Task: estimate the r2SCAN on r2SCAN+rVV10 geometries result for a free-standing (011) film of 16 cation layers cut from polar orthorhombic (Pca21) Hf0.5Zr0.5O2 (polar axis c, Hf and Zr in alternate planes, bare) (remark: not checked against measurements; unsure, as the film's gap is nearly or fully closed in r2SCAN+rVV10; it may have no barrier to the lower form; only metastable).
Answer: vacuum level difference between the polar faces (positive minus negative) -4.38 eV

Task: estimate the r2SCAN on r2SCAN+rVV10 geometries result for an unsupported 8-cation-layer (101) slab cleaved from ferroelectric o-HfO2 (Pca21) (polar axis: c, adsorbed H2O: 4 per face, cell area: 36 Å²) (remark: not checked against measurements; it may have no barrier to the lower form; some molecules are loosely bound and turn easily; sensitive to the arrangement of H; only metastable).
Answer: vacuum level difference between the polar faces (positive minus negative) -1.37 eV